Simulation summary

Crystal, Space group, System, Theory, Remark, Result
β-Si3N4, -, "substitutional C impurity at the Si site neighboring a substitutional C impurity at the Si site, spin magnetic moments of 0 and 1 μB in charge states 0 and -1, respectively, metastable in charge state -1", DD-r²SCAN, one charge is never the lowest (negative U); the pair isn't bound at some charges; such values missed their lab check, vertical emission energy if radiative (electron capture at charge 0) 1.86 eV; vertical photoionization energy (electron release from charge -1) 3.94 eV; vertical emission energy if radiative (hole capture at charge -1) 3.01 eV; vertical photoionization energy (hole release from charge 0) 5.09 eV
monoclinic Ga2O3, -, "substitutional S impurity at the O site neighboring a H interstitial, O site surrounded by 3 Ga atoms averaging 1.91 Å away, m_tot(q = +2) = 1 μB, m_tot(q = +1) = 0 μB", HISS, one charge is never the lowest (negative U); the pair isn't bound at some charges; the host also self-traps holes; such values missed their lab check, vertical emission energy if radiative (hole capture at charge +1) 0.23 eV; vertical photoionization energy (hole release from charge +2) 2.48 eV
wurtzite AlN, P63mc, "substitutional Zn impurity at the Al site neighboring an Al-site vacancy, spin-polarized, total moment 2 μB at charge state 0 and 3 μB at charge state -1", HSE, the spin is unsure; may be a broken-symmetry spin state; such energies were too low in their lab check, vertical emission energy if radiative (electron capture at charge 0) 3.58 eV; vertical photoionization energy (electron release from charge -1) 4.60 eV; vertical emission energy if radiative (hole capture at charge -1) 0.99 eV; vertical photoionization energy (hole release from charge 0) 2.01 eV
wurtzite GaN, P63mc, "Mn on Ga's site next to Sn on Ga's site, net spin 3 μB at charge +2 and 4 μB at charge +1", HSE, the pair isn't bound at some charges; such energies were too low in their lab check, vertical emission energy if radiative (electron capture at charge +2) 2.06 eV; vertical photoionization energy (hole release from charge +2) 1.16 eV
beta-SiC, -, "substitutional Mn impurity at the Si site, spin-polarized, total moment 3 μB at charge state 0 and 4 μB at charge state -1", HISS, such values missed their lab check, vertical emission energy if radiative (electron capture at charge 0) 0.67 eV; vertical photoionization energy (electron release from charge -1) 1.35 eV; vertical emission energy if radiative (hole capture at charge -1) 1.41 eV; vertical photoionization energy (hole release from charge 0) 2.09 eV
monoclinic InGaZnO4, P2/m, "substitutional Mg impurity at the Zn site neighboring a F interstitial, ordered-cation model, N↑ − N↓ equivalent to 2 μB at q = +1 and 1 μB at q = 0, q = 0 not in its lowest-energy configuration but a metastable one", HSE, the same atoms are lower as another defect; the spin is unsure; such energies were too low in their lab check, vertical emission energy if radiative (electron capture at charge +1) 1.13 eV; vertical photoionization energy (hole release from charge +1) 1.89 eV
cubic Y2O3, -, "substitutional Zn impurity at the Y site, Y site surrounded by 6 O atoms averaging 2.28 Å away, m_tot(q = +1) = 2 μB, m_tot(q = 0) = 1 μB", HISS, the same atoms are lower as another defect; the host also self-traps holes; such values missed their lab check, vertical emission energy if radiative (hole capture at charge 0) 0.12 eV; vertical photoionization energy (hole release from charge +1) 2.78 eV
diamond cubic Si, Fd-3m, "As on Si's site next to Sb on Si's site, net spin 0 μB at charge +2 and 1 μB at charge +1", HSE, the pair isn't bound at some charges; such energies were too low in their lab check, vertical emission energy if radiative (electron capture at charge +2) 0.31 eV; vertical photoionization energy (electron release from charge +1) 0.45 eV; vertical emission energy if radiative (hole capture at charge +1) 0.69 eV; vertical photoionization energy (hole release from charge +2) 0.83 eV
monoclinic ZrO2, -, "substitutional Pd impurity at the Zr site, spin magnetic moments of 1 and 0 μB in charge states -1 and -2, respectively, metastable in charge state -2", r²SCAN, a lower electronic state was found; the host also self-traps holes; such energies were too low in their lab check, vertical emission energy if radiative (hole capture at charge -2) 1.76 eV; vertical photoionization energy (hole release from charge -1) 3.59 eV
bixbyite In2O3, -, "substitutional C impurity at the O site neighboring a H interstitial, spin magnetic moments of 0 and 1 μB in charge states +3 and +2, respectively, metastable in charge state +3", HISS, it has rearranged away from the named sites; one charge is never the lowest (negative U); the host also self-traps holes; such values missed their lab check, vertical emission energy if radiative (hole capture at charge +2) 0.45 eV; vertical photoionization energy (hole release from charge +3) 3.26 eV
monoclinic HfO2, -, "substitutional Ba impurity at the Hf site neighboring an O-site vacancy, O site surrounded by 3 Hf atoms averaging 2.08 Å away, m_tot(q = +2) = 0 μB, m_tot(q = +1) = 1 μB", HISS, one charge is never the lowest (negative U); such values missed their lab check, vertical emission energy if radiative (electron capture at charge +2) 0.31 eV
wurtzite ZnO, -, "substitutional Te impurity at the O site, spin-polarized, total moment 0 μB at charge state +2 and 1 μB at charge state +1", HISS, a lower electronic state was found; such values missed their lab check, vertical emission energy if radiative (electron capture at charge +2) 0.10 eV; vertical photoionization energy (hole release from charge +2) 3.36 eV